When Si(111), with one H on each top Si atom, after adsorbing 3.5 HF per nm² (1.15 nm² cell) is calculated with r2SCAN+rVV10 (remark: a rebuilt layer, which a real surface needn't reach), the average Bader charge on added H atoms coordinated to 1 Si is -0.67 e and the average H–Si bond length of added H bonded to 1 Si is 1.485 Å.

When I adsorbed on clean Cu(100), coverage 7.9 nm⁻² (cell area 1.01 nm²) is calculated with r2SCAN+rVV10 (remark: a rebuilt layer, which a real surface needn't reach), the average Bader charge on added I atoms coordinated to 2 Cu is -0.34 e and the average I–Cu bond length of added I bonded to 2 Cu is 2.623 Å.

We ran r2SCAN+rVV10 on initially clean NiSi(010) (Pnma setting, b the shortest axis) after adsorption of 3.5 Br/nm² (cell area 1.13 nm²) (remark: a rebuilt layer, which a real surface needn't reach; the starting surface has a lower form) and found that its average Bader charge on added Br atoms coordinated to 1 Si is -0.65 e and its average Br–Si bond length of added Br bonded to 1 Si is 2.248 Å.

When O adsorbed on clean Al(111), coverage 10.9 nm⁻² (cell area 0.83 nm²) is calculated with r2SCAN+rVV10, the Bader charge averaged over added oxygen atoms that occupy fcc hollow sites and bind 3 Al each is -1.79 e and the average d(O–Al) (added O at fcc site, bound to 3 Al) is 1.799 Å.

When a rearranged form of amorphous InGaZnO4 with OH, after replacing 3.4 OH per nm² by F (1.16 nm² cell) is calculated with r2SCAN+rVV10 (remark: one patch of a glass that a learned potential made), the average Bader charge on added F atoms coordinated to 1 Ga is -0.75 e and the average F–Ga bond length of added F bonded to 1 Ga is 1.764 Å.

We ran r2SCAN+rVV10 on Br-covered TiN(100) at a coverage of 16.8 Br atoms/nm², starting from the clean surface (cell area 0.71 nm²) (remark: a rebuilt layer, which a real surface needn't reach; the slab may be too thin) and found that its average Bader charge on added Br atoms coordinated to 2 Ti is -0.54 e and its average Br–Ti bond length of added Br bonded to 2 Ti is 2.617 Å.

We ran r2SCAN+rVV10 on the initially clean α-MoO$_3$(010) surface with 0.8 O atoms per nm² each replaced by 2 F (cell area 1.29 nm²) (remark: the slab may be too thin) and found that its avg. Bader charge of added F (bonded to 2 Mo, ≥1 of them > 0.6 Å above it) is -0.72 e and its avg. F-Mo bond length (added F bonded to 2 Mo, ≥1 of them over 0.6 Å above it) is 2.146 Å.

When a rearranged form of amorphous SiO2 with free OH, after adsorbing 5.5 HF per nm² (1.45 nm² cell) is calculated with r2SCAN+rVV10 (remark: a rebuilt layer, which a real surface needn't reach; one patch of a glass that a learned potential made), the average Bader charge on added F atoms coordinated to 1 Si is -0.86 e and the average F–Si bond length of added F bonded to 1 Si is 1.579 Å.

We ran r2SCAN+rVV10 on Cl-covered AlN(10-10) at a coverage of 2.2 Cl atoms/nm², starting from the clean surface (cell area 0.93 nm²) and found that its mean Bader charge (added Cl bonded to 1 Al and 1 N) is -0.14 e, its mean Cl-Al bond length (added Cl bonded to 1 Al and 1 N) is 2.666 Å and its mean Cl-N bond length (added Cl bonded to 1 Al and 1 N) is 1.785 Å.

When Si0.5Ge0.5(100)-(2×1), with one H on each dimer atom, after adsorbing 4.9 HCl per nm² (1.23 nm² cell) is calculated with r2SCAN+rVV10 (remark: a rebuilt layer, which a real surface needn't reach; one random arrangement of the alloy), the average Bader charge on added Cl atoms coordinated to 1 Si is -0.77 e and the average Cl–Si bond length of added Cl bonded to 1 Si is 2.052 Å.

When fluorinated α-Al$_2$O$_3$(0001) (15.3 bridging F/nm²) after adsorption of 5.8 HF/nm² (cell area 1.37 nm²) is calculated with r2SCAN+rVV10 (remark: a rebuilt layer, which a real surface needn't reach), the average Bader charge on added F atoms coordinated to 1 H is -0.76 e and the average F–H bond length of added F bonded to 1 H is 0.957 Å.

When initially clean a-HfO$_2$ with substitutional S_O at an areal density of 5.0 nm⁻² (cell area 1.20 nm²) is calculated with r2SCAN+rVV10 (remark: a rebuilt layer, which a real surface needn't reach; one patch of a glass that a learned potential made), the average Bader charge on added S atoms coordinated to 3 Hf is -1.17 e and the average S–Hf bond length of added S bonded to 3 Hf is 2.589 Å.

We ran r2SCAN+rVV10 on H adsorbed on clean Ni(100), coverage 8.3 nm⁻² (cell area 0.96 nm²) and found that its average Bader charge on added H atoms coordinated to 4 Ni is -0.27 e and its average H–Ni bond length of added H bonded to 4 Ni is 1.826 Å.

When 4H-SiC(0001), with one H on each top Si atom, after adsorbing 6.1 HCl per nm² (0.98 nm² cell) is calculated with r2SCAN+rVV10 (remark: a rebuilt layer, which a real surface needn't reach; on the hexagonally stacked one of this polytype's two terraces), the average Bader charge on added H atoms coordinated to 1 C is 0.03 e and the average H–C bond length of added H bonded to 1 C is 1.093 Å.

When initially bare rutile TiO2(110), after adsorbing 7.8 HCl per nm² (1.15 nm² cell) is calculated with r2SCAN+rVV10 (remark: a rebuilt layer, which a real surface needn't reach; sensitive to the slab's thickness), the average Bader charge on added H atoms coordinated to 1 O is 0.64 e and the average H–O bond length of added H bonded to 1 O is 0.994 Å.

We ran r2SCAN+rVV10 on a rearranged form of bare β-Ga2O3(010), after replacing 0.7 O per nm² by S (cell area 1.37 nm²) and found that its average Bader charge on added S atoms coordinated to 2 Ga is -0.86 e and its average S–Ga bond length of added S bonded to 2 Ga is 2.231 Å.